In3PAsSb (C2221, no. 20); DFT-PBEsol; Voigt–Reuss–Hill shear modulus: 25.45 GPa; Hill-averaged Young's modulus: 65.88 GPa; Hill-averaged Poisson ratio: 0.294; estimated Vickers hardness (empirical correlation): 3.843 GPa; longitudinal wave velocity of the polycrystalline aggregate: 4.008 km/s; polycrystalline transverse sound velocity: 2.164 km/s
Bi2Sn3Se6 (P-31m, no. 162); DFT (r2SCAN); mean atomic volume: 29.7 A^3/atom